Computed values

Task: estimate the PET-OMat-S (machine-learned potential) result for Hf2ZrIr6Pt3 (C2/m) (-0.75% (001) biaxial strain).
Answer: strain energy Es 3.233 meV atom⁻¹ and average of the two in-plane principal stresses (tension taken as positive) -4.422 GPa

Task: estimate the PET-OMat-S (machine-learned potential) result for AlB7N8 (P3m1) (-1% (0001) biaxial strain).
Answer: strain energy Es 3.781 meV atom⁻¹ and average of the two in-plane principal stresses (tension taken as positive) -9.499 GPa

Q: What does SevenNet-0 (machine-learned potential) give for RuPtO4 (Cmmm) (-2.4% (001) biaxial strain)?
A: The strain energy Es is 9.559 meV atom⁻¹ and the average of the two in-plane principal stresses (tension taken as positive) is -5.962 GPa.

Q: What does SevenNet-0 (machine-learned potential) give for SnGeSi6 (Pmm2) (+3% shear deformation between [010] and [001])?
A: The strain energy Es is 2.431 meV atom⁻¹ and the shearing stress (τ) is 1.181 GPa.